[r2SCAN+U] orthorhombic MoY2O5 in No. 62: calculated band gap = 2.01 eV
[HSE06] monoclinic Bi3LaTe6 in No. 11: calculated band gap = 1.13 eV
[r2SCAN] orthorhombic NiFe2 in No. 63: calculated band gap = 0.00 eV
[HSE06] SrFeIrO6 in P312: calculated band gap = 1.38 eV
[HSE06] orthorhombic ZnCu2SiTe2S2 in No. 42: calculated band gap = 0.97 eV
[r2SCAN] rhombohedral GaCo4Ge3 in No. 146, spin-restricted: calculated band gap = 0.00 eV
[r2SCAN+rVV10] elpasolite YNaCs2Cl6: calculated band gap = 5.61 eV
[HSE06] orthorhombic Zn2SrAs2 in No. 62: calculated band gap = 1.11 eV